DFT results

the aqueous cleavage of the Si-H bond of Si(SiH3)(CH3)(OH)-H (a cluster model of silicon with carbon) by OH⁻, 3 further explicit waters, etchant at 1 mol/L, an alternative to the lowest path found, associative path by r2SCAN-D4/SMD//B3LYP-D4 (remark: this method missed its lab check) → Gibbs energy barrier at 25 °C (largest rise from the reactants or any minimum reached first) 53.6 kJ/mol
bilayer α-In2Se3 with AcBbA BcCaB stacking (tetrahedral sides facing each other), ε_xx = ε_yy = -4%, atomic planes listed from the bottom, A/B/C for anions and a/b/c for cations by optB86b-vdW (remark: not checked against measurements; a layer's own planes slip at some shifts, so it may keep its form only by symmetry) → electrostatic potential step (vacuum above minus below) -16.4 mV, interlayer shear mode of rigid layers 10.9 cm-1, interlayer breathing mode of rigid layers 20.9 cm-1, mean electrostatic potential at the upper layer's atoms minus the lower's -16.6 mV
decomposition of surface-bound CHCCH to surface-bound CHC and CH on aluminum-terminated RuAl(100) by rev-vdW-DF2 → C-C distance in the transition state (breaking bond) 2.28 Å, magnitude of the transition state's imaginary frequency (rigid slab) 207 cm-1, net Bader charge on the adsorbate in the transition state -3.12 e, zero-point correction to the forward barrier -0.09 eV
non-crystalline InGaZnO4 carrying 6.9 OH per nm² of surface, Si atom (in a molecule with no bond to the surface; bonded to N and 3 C; one of 2 alike) of intact adsorbed SiMe3(NHSiMe3), adsorbate coverage of 0.86 per nm² by r2SCAN ΔSCF on r2SCAN+rVV10 geometries (remark: its lab check passed, but had no case like this; one small patch, and a learned potential made the glass; the surface is metastable, as it has a lower form) → core-level Si 2p3/2 binding energy (from the vacuum level of the adsorbate-free surface, calibrated to one measured line) 105.45 eV
gas-phase reaction MoCp2 + HOSiH2OSiH2OH → MoH(OSiH2OSiH2OH)Cp2, second reactant: a molecular model of a pair of neighbouring silanols; surface modeled: silica by ωB97X-D3(BJ) → H-O distance (broken bond, in the product) 2.44 Å, H-O Mayer bond order (broken bond, in the product) 0.00, Mo-H distance (new bond in the product) 1.66 Å, Mo-H Mayer bond order (new bond in the product) 0.82, Mo-O distance (new bond in the product) 2.07 Å, Mo-O Mayer bond order (new bond in the product) 0.56
antipolar orthorhombic (Pbca) Hf0.5Zr0.5O2 with Y on 6.25% of the cation sites and compensating vacancies on 1.56% of the O sites, clamped to the polar phase's (001) plane at -3% biaxial strain, in its own lowest orientation, one quasi-random Hf15Zr15Y2O63 cell by LDA (remark: not checked against measurements) → calculated band gap (counting any defect levels) 3.46 eV
O vacancy with added 2 H near the interface of amorphous Al2O3 on β-Ga2O3(-201), 1.1 Å into the β-Ga2O3 from interface 1 by TASK (remark: one site in one model; shallow levels aren't counted; the passivant doesn't stay bonded at the defect; includes a wider rearrangement of the stack) → stable charge with the Fermi level at the VBM of β-Ga2O3 4 e, stable charge with the Fermi level at the CBM of β-Ga2O3 2 e
WO3 (space group P21/c), interstitial C by r2SCAN → Bader charge of the C atom (defect charge +4) 2.36 e
gaseous ZrCp2Me⁻, singlet, anion of: bis(cyclopentadienyl)(methyl)zirconium by r2SCAN-D4//ωB97X-D3(BJ) (remark: a ground state's spin is unsure) → electronic energy of the triplet relative to the singlet -0.10 eV
bond scission in Ta(CH3O)2* to give Ta(CH3O)* and CH3O* on the N-terminated ε-TaN(10-11) slab by r2SCAN+rVV10//rev-vdW-DF2 (remark: the same calculation in rev-vdW-DF2 missed its lab check) → activation barrier from the adsorbed reactant 0.91 eV
hydrogenated amorphous silicon carbonitride (SiCN:H) with 39% H (modelled as Si36N22C28H54), reaction Si-C + HCl → Si-Cl + H-C of one molecule with one Si-C bond, lowest found in a search over such bonds by PBE0-D3(BJ) on r2SCAN+rVV10 geometries (remark: barely checked against measurements; the glass is a bond-switching model; probably about 0.2 eV too low, to judge by coupled cluster on molecules; the molecule may have easier ways to react) → transition-state energy (relative to the free gas and the empty glass) -0.05 eV
SiO2(101) surface (α-cristobalite) bearing 4.9 OH/nm² as single silanols, reaction O-InMe2* + H2O + H2O → O-InMe(OH)* + CH4 + H2O (co-reactant's ligand exchange; following O-H* + InMe3 → O-InMe2* + CH4; the grafted In is bonded to one O and one OH of the surface), surface supercell of 1.63 nm² by ωB97M-V//r2SCAN+rVV10 (remark: not checked against measurements) → co-adsorption energy of both molecules before reaction (negative if bound) -1.26 eV, reaction energy (from the separated reactants to the separated products) -0.69 eV, reaction energy (from the separated reactants to the separated products, at the best site found) -0.87 eV, reaction energy (from the separated reactants to the adsorbed products, before desorption) -1.86 eV, desorption energy of both gaseous products 1.17 eV